Computed values

* diamond-cubic Ge (Fd-3m), Bi on Ge's site next to a vacancy of Ge, at the measured lattice, charge -2, spin 1/2, about Cs symmetry, nucleus: Ge with 4 Ge at 2.45 to 2.46 Å, 4.26 Å from the atom with the most spin, mean of 2 alike: r2SCAN on HSE06 geometries (remark: probably depends on the cell's size; sensitive to the k-mesh) local spin population from Voronoi analysis 0.018 electrons
* amorphous oxide of In and Ga in the atomic ratio 1:1, In atom (with a share of the trapped electrons; neighbours O at 2.09, 2.11 and 2.14 Å; nearest metal In at 2.76 Å; 1.99 Å from the defect) at an O vacancy with one H 3.4 Å away (charge -1; as H on metal; the missing O was bonded to 3 In and 1 Ga; the metals nearest to the vacant site are In at 1.5 Å, In at 2.0 Å, Ga at 2.2 Å, In at 3.3 Å and Ga at 3.6 Å): r2SCAN ΔSCF (remark: not checked against measurements; a learned potential made the glass; metals trap two of the electrons, and in HSE06 such forms are almost never as stable as charge +1; without the cell's charged background, about 0.2 eV higher per unit of positive charge) ΔBE(In 3d) relative to the In mean in the defect-free film -0.27 eV
* hexagonal Co (P6_3/mmc, no. 194), C–vacancy complex, ferromagnetic host, carbon adjacent to 5 cobalt atoms, counting the energy to form the vacancy, with diamond as the carbon source: r2SCAN on rescaled RPBE geometries (remark: not checked against measurements; this functional tends to overestimate metals' moments) heat of solution without zero-point correction 2.66 eV
* wurtzite AlN (P6_3mc, no. 186), B–H complex (B(Al)–H(i)), spin magnetic moments of 0 and 1 μB in charge states +1 and 0, respectively: HSE06 (remark: one charge is never the lowest (negative U); such values missed their lab check) Franck–Condon shift dFC in charge state +1, from the geometry of charge state 0 1.24 eV, HR factor, q = +1, starting at the q = 0 geometry 15, 1D effective phonon energy ħΩ, charge +1, +1/0 CCD 80 meV, Franck–Condon shift dFC in charge state 0, from the geometry of charge state +1 0.81 eV, HR factor, q = 0, starting at the q = +1 geometry 11, 1D effective phonon energy ħΩ, charge 0, +1/0 CCD 70 meV
* HfZrO4 (Pc, no. 7), Y–vacancy complex (Y(Zr)–V(O)), O position, neighbour shell 1 Hf + 2 Zr averaging 2.11 Å, spin moment 0 μB at q = -1, 1 μB at q = -2, metastable at q = -1: DD-r2SCAN (remark: one charge is never the lowest (negative U); the pair isn't bound at some charges; such values missed their lab check) E_opt (vertical), electron photoionization to the conduction band from charge -2 1.55 eV
* bixbyite In2O3 (Ia-3), Rh on In's site, charge +2, spin 1, on the In site with 6 O at a mean 2.18 Å, about Ci symmetry, nucleus: O with 1 Rh at 2.02 Å and 3 In at 2.22 to 2.28 Å, 2.02 Å from the atom with the most spin, mean of 2 alike: DD-PBE0 on HSE06 geometries ¹⁷O Fermi contact term -0.24 MHz, ¹⁷O dipolar hyperfine coupling T (A∥ = a_iso + 2T) -2.28 MHz, ¹⁷O quadrupole coupling constant -5.47 MHz, local spin population from Voronoi analysis 0.006 electrons
* subsurface N (interstitial) at stepped Ru(10-15), weakest-bound N at 9.9 atoms/nm² (10/cell), most stable subsurface site at depth ≤ 2.15 Å, others still adsorbed: rev-vdW-DF2 (remark: this method missed its lab check on pure metals; reference state: metastable, as a structure with two adatoms bonded lies lower) energy relative to the adsorbed state N* 0.02 eV
* a 5-atom Sb cluster on Ag(111), unreacted with the surface: r2SCAN+rVV10 (remark: this method missed its lab check) energy change on going from the flat-lying to the heaped or upright form 0.92 eV
* α-cristobalite SiO2(101) with 4.9 single silanols per nm², reaction O-Al(iBu)2* + H2O → O-Al(iBu)(OH)* + isobutane (co-reactant's ligand exchange; following O-H* + Al(iBu)3 → O-Al(iBu)2* + isobutane; the grafted Al is bonded to one O and one OH of the surface), 1.63 nm² cell: RPBE//r2SCAN+rVV10 (remark: not checked against measurements) reaction energy from separated reactants to separated products -1.36 eV, reaction energy at the best site found, after byproduct desorption and relative to the separated reactants -2.03 eV, reaction energy from isolated reactants to adsorbed products (before desorption) -1.11 eV, gaseous product desorption energy -0.25 eV
* polar o-Hf0.5Zr0.5O2 with 3.12% of the cations replaced by Zn and 1.56% of the O sites left vacant as compensation, epitaxially strained to the (001) plane of the polar phase at -2% biaxial strain, in its own lowest-energy orientation, single Zr16Hf15ZnO63 SQS: r2SCAN+rVV10 (remark: not checked against measurements) smallest pseudocubic lattice constant 4.937 Å, median of the three pseudocubic lattice parameters 5.138 Å, longest pseudocubic axis 5.265 Å
* the aqueous cleavage of the In-N bond of In(OH)F(H2O)-NHIn(OH)2(H2O) (a cluster model of InN) by HF, 3 further explicit waters, etchant at 1 mol/L, a path on which the metal first binds the new group: PBE0-D3(BJ)/SMD//B3LYP-D4 (remark: this method missed its lab check; the change with temperature is unreliable; the metal has fewer neighbors than in many solids, so may react far more easily than its film; the metal may hold too few waters; ωB97M-V's barriers on metals are below measured ones; forms with a further bridge, which can be much lower, were left out) log₁₀(k_TST/s⁻¹) per bond (80 °C, [etchant] = 1 M) 3.5
* Si(001)/SiO2/HfO2 stack, O atom (bonded to 2 Si at 1.62 to 1.70 Å and 1 Hf at 2.42 Å; 2.5 Å from the defect's centre; 0.9 Å into the amorphous SiO2 from the SiO2/HfO2 interface nearest the channel's upper face) at an O vacancy (charge 0; 1.6 Å into the amorphous SiO2 from the SiO2/HfO2 interface nearest the channel's upper face) in a stack: PBEsol ΔSCF on HSE06 geometries (remark: atoms' shifts narrowly missed their lab check; one small model of the interface) defect-induced shift in the O 1s binding energy of the same atom 1.89 eV, initial-state part of the defect-induced O 1s BE shift (same atom, with vs. without the defect) 1.84 eV, O 1s ΔBE, final-state part (with defect minus without, same atom) 0.05 eV
* intermediate of the gas-phase ligand exchange Mo(CH2CHCH2)Cp(CO)2 + SiH3N(CH3)2 → Mo(N(CH3)2)Cp(CO)2 + SiH3CH2CHCH2, spin singlet, new bonds made and old ones not yet broken, off-path: ωB97M-V//ωB97X-D3(BJ) (remark: not checked against measurements) H_rel (298 K, separated reactants as zero) 125.9 kJ/mol
* amorphous SiOCN with 11 at.% H (Si40O40N18C10H14 model), reaction Si-O + HCl → Si-Cl + H-O of one molecule with one Si-O bond, for cleavage of one 1.63 Å bond chosen for its low transition- and final-state energies, with attack on Si bound to 4 O and the leaving O bridging 2 Si at 144°: PBE0-D3(BJ) on r2SCAN+rVV10 geometries (remark: barely checked against measurements; the glass is a bond-switching model; probably about 0.2 eV too low, to judge by coupled cluster on molecules) reaction barrier measured from the free molecule and the empty glass 0.41 eV, barrier height from the molecule's lowest-energy configuration adjacent to the bond 0.97 eV
* hydroxylated α-Al2O3 (0001) facet with bridge-bonded OH at a surface concentration of 15.3/nm², C atom (in C12H29N3Ta; bonded to 2 H, N and C; one of 4 alike) of the adsorbed product of the step O-H* + Ta(NtBu)(NEt2)3 → O-Ta(NtBu)(NEt2)2* + HNEt2, surface concentration Γ = 0.73 nm⁻²: r2SCAN ΔSCF on r2SCAN+rVV10 geometries (remark: not checked against measurements; the product may have lower forms) core-level C 1s binding-energy shift (relative to C bonded to 2 H, N and C in gaseous Ta(NtBu)(NEt2)3, a mean over 6 such atoms) -1.57 eV, initial-state part of the C 1s shift (relative to C bonded to 2 H, N and C in gaseous Ta(NtBu)(NEt2)3, a mean over 6 such atoms) -0.82 eV, final-state (screening) part of the C 1s shift (relative to C bonded to 2 H, N and C in gaseous Ta(NtBu)(NEt2)3, a mean over 6 such atoms) -0.75 eV
* wurtzite GaN (P63mc), As on N's site next to Be on Ga's site, charge 0, spin 1/2, about Cs symmetry, nucleus: Ga with 4 N at 1.97 to 1.98 Å, 3.14 Å from the atom with the most spin: HSE06 (remark: the isotropic part lacks core polarization) principal value of A(⁶⁹Ga) closest to zero -12.8 MHz, ⁶⁹Ga A-tensor eigenvalue of intermediate magnitude -15.3 MHz, gallium-69 hyperfine parameter along the principal axis of strongest coupling -15.9 MHz
* orthorhombic TiSi2 (Cmcm, no. 63), interstitial Cd atom: r2SCAN (remark: not checked against measurements; it pushes an atom of Si off its site) dissolution energy of Cd, referenced to bulk Cd 5.69 eV
* HCHO* dissociation to HCO* + H* on CH2CHCH2/Mo(110) with 2.7 CH2CHCH2 species/nm², 1.12 nm² of surface per periodic cell: r2SCAN+rVV10//rev-vdW-DF2 (remark: the same calculation in rev-vdW-DF2 missed its lab check on clean surfaces' barriers) activation barrier relative to the adsorbed reactant 0.49 eV, transition-state energy relative to the separately adsorbed products 1.18 eV, transition-state destabilisation relative to the clean surface, both energies referenced to the gas (positive = less stable) 0.25 eV
* bare Ir(111), surface Ir atom (bonded to 9 Ir, and to N of the adsorbate; 0.1 Å above the adsorbate-free surface's top heavy atom; one of 2 alike) beside the adsorbed product of the step Ti(NMe2)4 → Ti(NMe2)3* + NMe2*, coverage 0.98 per nm²: r2SCAN on r2SCAN+rVV10 geometries (remark: the product may have lower forms) ground-state Bader charge of Ir 0.08 e, final-state partial charge on Ir from Bader analysis, including the charge of the core hole -0.07 e, highest minus lowest initial-state Ir 4f7/2 core-level shift (CLS) among like atoms 0.13 eV
* amorphous InGaZnO4 with a surface OH density of 6.9 nm⁻², band of the Ga-O stretch of OH bonded to Ga (one mode per cell) at the reacting site after the step O-Si(SiCl3)Cl2* + H2O → O-Si(SiCl3)Cl(OH)* + HCl (earlier: Si2Cl6 binds at O-H and loses Cl as HCl; SiCl3 = trichlorosilyl), cell covering 1.2 square nanometres: PBEsol (remark: not checked against measurements; one small patch, and a learned potential made the glass; another conformer than in r2SCAN+rVV10; the product may have lower forms; rough, from few k-points) absolute IR intensity A per cell (E ∥ surface, both directions summed) 12 km/mol
* amorphous oxide of In and Zn in the atomic ratio 1:3, In atom (with a share of the trapped electrons; neighbours O at 2.11, 2.31, 2.34 and 2.34 Å; nearest metal Zn at 2.61 Å; 2.2 Å from the defect) at an O vacancy holding one H (charge -1; as H on metal; the missing O was bonded to 1 In and 3 Zn; nearest metals Zn at 1.9 Å, Zn at 2.1 Å, Zn at 2.1 Å, In at 2.2 Å and Zn at 3.1 Å): LAK ΔSCF on r2SCAN geometries (remark: not checked against measurements; a learned potential made the glass; it may ionize in a larger cell; metals trap two of the electrons, and in HSE06 such forms are almost never as stable as charge +1; without the cell's charged background, about 0.2 eV higher per unit of positive charge) ΔBE(In 3d) relative to the In mean in the defect-free film -0.28 eV
* reaction RhCp(CO)2* → RhCp(CO)* + CO* on Rh(111) precovered with 5.7 CO per nm², 1.57 nm² of surface per periodic cell: optB88-vdW//rev-vdW-DF2 (remark: the same calculation in rev-vdW-DF2 missed its lab check on clean surfaces' barriers; the clean surface's value is doubtful) transition-state destabilisation relative to the clean surface, both energies referenced to the gas (positive = less stable) -0.32 eV
* amorphous oxide of In and Zn in the atomic ratio 2:1, O atom (bonded to 3 In and 1 Zn at 2.08 to 2.15 Å), pristine structure from quench run 4: HSE06 on r2SCAN geometries (remark: such values missed their lab check; a learned potential made the glass) ¹⁷O quadrupole coupling C_Q (eQV_zz/h) 2.76 MHz
* amorphous In-Ga-Zn oxide (In:Ga:Zn = 1:1:2), In atom (bonded to 6 O; 3.63 Å from the defect) at an O vacancy holding one H (charge +1; as H on metal; the missing O was bonded to 1 Ga and 2 Zn; nearest metals Ga at 1.9 Å, Zn at 1.9 Å, Zn at 2.5 Å, Ga at 3.3 Å and Zn at 3.4 Å): r2SCAN (remark: such values missed their lab check, which had only other elements; a learned potential made the glass) C_Q(¹¹⁵In) -123 MHz, quadrupolar asymmetry parameter ηQ 0.76